First-principles data

PBE predicts that tetragonal Mn5B2P in I4/mcm has a density of 6.99 g/cm³, an energy above competing phases of -1 meV/atom, a cohesive energy of 4.90 eV/atom and a states at Fermi level of 0.90 per eV per atom.

r2SCAN predicts that hexagonal hafnium copper germanide (HfCuGe) in P63/mmc (non-spin-polarized) has a density of 11.00 g/cm³, a cohesive energy of 5.19 eV/atom and a states at Fermi level of 0.31 per eV per atom.

r2SCAN gives monoclinic bismuth nickel titanium oxide (Bi2NiTiO6) in Pc a density of 8.27 g/cm³, an energy above competing phases of 23 meV/atom and a cohesive energy of 4.97 eV/atom.

r2SCAN gives orthorhombic MnPtZn intermetallic in Pnma a density of 12.08 g/cm³, an energy above competing phases of 23 meV/atom, a cohesive energy of 4.01 eV/atom and a states at Fermi level of 0.25 per eV per atom.

When ZnAl2S4 (Fd-3m) is measured, the density is 3.306 g/cm³ (spinel, calculated from lattice parameter). PBE gives cubic zinc aluminum sulfide (ZnAl2S4) in Fd-3m a density of 3.20 g/cm³, an energy above competing phases of -27 meV/atom and a cohesive energy of 3.92 eV/atom.

r2SCAN predicts that GdBi2 in C2/m has a density of 10.51 g/cm³, an energy above competing phases of 84 meV/atom, a cohesive energy of 3.50 eV/atom and a states at Fermi level of 0.41 per eV per atom.

r2SCAN+U+rVV10 predicts that triclinic CsCr2Cl3F3 in P-1 has a density of 3.47 g/cm³ and a states at Fermi level of 0.05 per eV per atom.

r2SCAN gives rhombohedral barium strontium mercury oxide (Ba2Sr2Hg3O7) in R-3m a density of 6.47 g/cm³ and a cohesive energy of 4.02 eV/atom.

In the lab, Cs2CrO4 (Pnma) shows a density of 4.237 g/cm³. r2SCAN predicts that Cs2CrO4 in Cmc21 has a density of 4.19 g/cm³, an energy above competing phases of 33 meV/atom and a cohesive energy of 4.45 eV/atom.

Experiment gives Cs2PdCl4 (tetragonal, P4/mmm) a density of 3.39 g/cm³. r2SCAN+rVV10 gives orthorhombic cesium palladium chloride (Cs2PdCl4) in Cmce a density of 3.88 g/cm³ and a cohesive energy of 3.31 eV/atom.

r2SCAN gives antiperovskite Ca3PbO a density of 5.04 g/cm³ and a cohesive energy of 4.15 eV/atom.

r2SCAN gives cubic Fe2WAl intermetallic in Fm-3m a density of 10.50 g/cm³, an energy above competing phases of 64 meV/atom, a cohesive energy of 5.33 eV/atom and a states at Fermi level of 0.36 per eV per atom.